Computed values

| formula | space group | system | functional | remark | result | measured |
|---|---|---|---|---|---|---|
| amorphous yttrium-oxygen (40 at.% Y and 60 at.% O) | - | point defect Ni_i, mean over sites | HSE06 | this method missed its lab check; a learned potential made the glass; only 2 of 5 sites gave a value | vertical level below conduction band (charge +1 to 0) 0.09 eV | - |
| Ca2H3Br | P-3m1, #164 | at 300 K | r2SCAN | - | frequency below which heat is carried (90%) 233 cm-1 | - |
| Al2Se3 | Cc, #9 | point defect Al_i | HSE06 | further charges may be stable | transition level above valence band (+3/+1) 1.28 eV; transition level below conduction band (+3/+1) 1.61 eV; transition level above valence band (+1/-1) 2.40 eV; transition level below conduction band (+1/-1) 0.49 eV | - |
| LaAu2Zn | Pnma | - | r2SCAN | - | field gradient Vzz (Au) -20.6 ×10²¹ V/m²; field gradient's asymmetry (Au) 0.18 | - |
| tetragonal Ru2Ge3 | - | on the r2SCAN structure | G0W0@HSE06 | - | computed band gap 0.72 eV | band gap 0.34 eV (tetragonal high-temperature phase, high-temperature phase, gap derived from resistivity, resistivity vs temperature) |
| Zn4AuSc | P6/mmm, #191 | gold-197 Mössbauer spectra | r2SCAN | - | quadrupole splitting (Au) -1.49 mm/s; field gradient Vzz (Au) -14.1 ×10²¹ V/m²; field gradient's asymmetry (Au) 0.00 | - |
| Zn2Ni3Mn | P4/mmm, #123 | - | r²SCAN with spin–orbit coupling | - | magnetic anisotropy constant -0.32 MJ/m³; magnetic anisotropy energy -0.047 meV per magnetic atom | - |
| Ba4BiPO | I4mm | - | HSE06 with spin–orbit coupling | - | undoped Seebeck coefficient with scattering by density of states (300 K) -216 μV/K | - |